## CuMnP$_2$S$_6$ (C2)
r2SCAN+rVV10 results
highest magnetic moment on any atom: 4.17 Bohr magnetons
J$_s$: 0.00 T
FM stabilisation energy against the most favourable competing order: -12 meV per magnetic atom

## CrLiO$_3$ (Pnma)
r2SCAN+U results
highest magnetic moment on any atom: 1.29 Bohr magnetons
J$_s$: 0.27 T
absolute DOS spin polarization at E$_F$: 100 %
FM stabilisation energy against the most favourable competing order: 24 meV per magnetic atom

## BaFe$_2$Ge$_2$ (I4/mmm)
r2SCAN+rVV10 results
highest magnetic moment on any atom: 2.75 Bohr magnetons
J$_s$: 0.00 T
absolute DOS spin polarization at E$_F$: 0.0 %
FM stabilisation energy against the most favourable competing order: -92 meV per magnetic atom

## gadolinium sesquicarbide (I$\bar{4}$3d)
r2SCAN results
highest magnetic moment on any atom: 7.02 Bohr magnetons
J$_s$: 0.00 T
absolute DOS spin polarization at E$_F$: 0.0 %
FM stabilisation energy against the most favourable competing order: -50 meV per magnetic atom

## Ba$_4$O$_{12}$Os$_2$TiZn (R$\bar{3}$m)
r2SCAN+U results
highest magnetic moment on any atom: 1.23 Bohr magnetons
J$_s$: 0.00 T
FM stabilisation energy against the most favourable competing order: -72 meV per magnetic atom

## AgF$_6$FeNi (P4$_2$nm)
r2SCAN+U results
highest magnetic moment on any atom: 4.06 Bohr magnetons
J$_s$: 0.30 T
FM stabilisation energy against the most favourable competing order: -56 meV per magnetic atom

## nickel chromate (Cmcm)
r2SCAN+U results
highest magnetic moment on any atom: 1.67 Bohr magnetons
J$_s$: 0.00 T
FM stabilisation energy against the most favourable competing order: -6.3 meV per magnetic atom

## HgNp (P4/mmm)
PBE results
highest magnetic moment on any atom: 3.99 Bohr magnetons
J$_s$: 0.00 T
absolute DOS spin polarization at E$_F$: 0.0 %
FM stabilisation energy against the most favourable competing order: -30.8 meV per magnetic atom